Calculated properties

Q: What does HSE06 on r2SCAN+rVV10 geometries give for the (21-30)-plane 180° domain wall of wz-Al0.583Sc0.417N (IDB* inversion domain boundary, kinks every 2½ unit cells, wall step by motion of these kinks, one realization of random disorder on 216 sites) (remark: not checked against measurements)?
A: The wall energy is 189 mJ/m².

Task: estimate the PBE0-D3(BJ)/SMD//B3LYP-D4 result for the aqueous cleavage of the Si-B bond of Si(OH)3-BH3⁻ (a cluster model of boron-doped silicon) by water (adduct-free direct route in pure H₂O, 3 explicit waters in addition to the reactants) (remark: this method missed its lab check).
Answer: Gibbs energy barrier at 25 °C (largest rise from the reactants or any minimum reached first) 124.5 kJ/mol and log10 of the Eyring rate per bond in s⁻¹ (25 °C, in pure water) -9.0

Task: estimate the r2SCAN-D4//ωB97X-D3(BJ) result for dissociative electron attachment to gas-phase NiFCl yielding F⁻ and NiCl (remark: not checked against measurements).
Answer: thermochemical threshold energy at 0 K 1.82 eV

Q: What does ωB97M-V//r2SCAN+rVV10 give for the reaction N-H* + MoO2Cl2 → N-MoO2Cl* + HCl at a full inhibitor layer of methanesulfonic acid (bound by MeSO3H + NH2* → CH3SO3* + NH3; 3.4 per nm²), less one molecule per cell, on a-Si3N4 surface bearing 4.3 NH2 groups and 4.3 NH groups per nm² (surface cell area 1.16 nm²) (remark: not checked against measurements; its edge-sharing tetrahedra may be unusually reactive; one patch of a glass that a learned potential made; the slab has a lower form)?
A: The transition-state energy (relative to the separated reactants) is 0.68 eV, the activation barrier (from the adsorbed state) is 1.73 eV, the reaction energy (from the separated reactants to the adsorbed products) is -0.18 eV and the reaction energy (from the separated reactants to the separated products) is 0.16 eV.

Q: What does r2SCAN+rVV10//rev-vdW-DF2 give for the gas-to-solid reaction forming one RuAl6(s) from Ru(CO)4(g) and 6 Al(CH3)3(g), with 4 CO(g) and 18 CH3(g) as by-products (remark: this method missed its lab check, putting depositions too far uphill)?
A: The electronic reaction energy is 28.82 eV, the reaction free energy with each gas at 1 bar (200 °C) is 17.79 eV, the reaction free energy with each gas at 1 bar (300 °C) is 15.84 eV and the reaction free energy with each gas at 1 bar (400 °C) is 13.92 eV.

Q: What does rev-vdW-DF2//r2SCAN+rVV10 give for the etch step (*O)3Si(OH) + HF(g) + HF(g) → (*O)3SiF + HF(g) + H2O(g) (HF replacing OH, with a second HF as the proton's relay) on amorphous SiO2 surface bearing 1.4 free OH groups per square nanometer (Si site with initial Si-O bond lengths of 1.62, 1.64, 1.64 and 1.66 Å, cleavage of the 1.62 Å bond, 1.45 nm² surface cell) (remark: r2SCAN+rVV10 missed its lab check on barriers; one patch of a glass that a learned potential made; one site of one small amorphous model; other bonds change too; the surface is metastable, as it has a lower form)?
A: The activation barrier (from the adsorbed state) is 0.59 eV, the transition-state energy (relative to the separated reactants) is -0.33 eV, the reverse barrier (from the adsorbed products) is 0.78 eV and the overall barrier (largest rise from any state to a later one, desorption included) is 0.73 eV.

Q: What does rev-vdW-DF2 give for Ru(acac)2(CO)2 adsorbed on Ru(0001) precovered with 13.2 Al per nm² (1.59 nm² cell, acac: acetylacetonate) (remark: the surface itself rearranges; the search may have missed a lower arrangement of the layer)?
A: The net Bader charge on the adsorbate is -3.26 e, the work function change on adsorption is -0.58 eV and the highest harmonic wavenumber of the adsorbate is 3108 cm-1.

Task: estimate the DD-r2SCAN result for Ti on Ga's site in wurtzite GaN (P63mc) (net spin 0 μB at charge +1 and 1 μB at charge 0) (remark: such values missed their lab check).
Answer: vertical photoionization energy (electron release from charge 0) 1.29 eV and vertical emission energy if radiative (hole capture at charge 0) 2.40 eV

Q: What does optB88-vdW//rev-vdW-DF2 give for NO-covered Al-terminated θ-CuAl2(001) (supercell area of 1.46 nm²) (remark: not checked against measurements; at best metastable in rev-vdW-DF2)?
A: The mean adsorption energy per adsorbate (negative if bound) (0.7 per nm²) is -3.49 eV.

Task: estimate the r²SCAN result for iridium (Fm-3m) (sheared along [100] on (001), cell otherwise free to relax) (remark: past the first instability in r2SCAN).
Answer: strain energy (at 12.2% shear strain) 162.7 meV/atom, strain energy (at 14% shear strain) 202.4 meV/atom, strain energy (at 15.8% shear strain) 241.3 meV/atom and strain energy (at 17.5% shear strain) 278.0 meV/atom

Task: estimate the r²SCAN result for wurtzite GaN with Mg on 12.5% of the cation sites and Ge on 12.5% of the cation sites (stress-free, one quasi-random Ga36Mg6Ge6N48 cell) (remark: the same calculation in r2SCAN+rVV10 missed its lab check).
Answer: optical permittivity perpendicular to c 5.33 and optical permittivity along c 5.50

Q: What does r²SCAN give for a Ga atom (bonded to 4 O at 1.83 to 1.86 Å) (the lower in coupling of 2 such) in amorphous InGaZnO4 with a low mass density of 4.75 g cm⁻³ (undefected host, quenched structure no. 8) (remark: such values missed their lab check; a learned potential made the glass)?
A: The quadrupole coupling C_Q of ⁷¹Ga is -16.8 MHz and the field-gradient asymmetry η is 0.38.

Q: What does ωB97M-V/SMD//B3LYP-D4 give for the reaction of HF with Si(OSiH3)3–OSiH3 (model compound for SiO2) that cleaves the Si–O linkage in aqueous solution (3 additional explicit water molecules, 1 M etchant, associative mechanism) (remark: this method missed its lab check; the change with temperature is unreliable)?
A: The Gibbs energy barrier at 80 °C (largest rise from the reactants or any minimum reached first) is 77.4 kJ/mol and the log10 of the Eyring rate per bond in s⁻¹ (80 °C, 1 mol/L of etchant) is 1.4.

Task: estimate the binary-encounter-Bethe (BEB) theory on Hartree-Fock orbitals with an ωB97M-V threshold result for gaseous CaI2 (name: calcium diiodide) (remark: not checked against measurements).
Answer: peak total electron-impact ionization cross section 15.1 Å² and electron energy at the peak of the ionization cross section 48 eV

Q: What does r2SCAN+rVV10 give for the ligand transfer O* + Hhfac → O-H* + hfac*, which hands hfac to a top In atom (originally bonded to 5 O) on bare bixbyite In2O3(111) (1.78 nm² cell) (remark: not checked against measurements)?
A: The adsorption energy before reaction (negative if bound) is -1.21 eV, the reaction energy (from the separated reactants to the product) is -2.23 eV and the reaction energy (from the separated reactants to the product, in the surface's lowest form found) is -2.47 eV.

Task: estimate the RPBE//r2SCAN+rVV10 result for the reaction La(PMe3)2* + 3 Cl* → La vacancy + LaCl3(PMe3)2(g) at a top La atom (originally bonded to 8 Cl) on LaCl3(10-10) (1.96 nm² cell) (remark: not checked against measurements; a state may be metastable).
Answer: desorption energy of the etch product 0.19 eV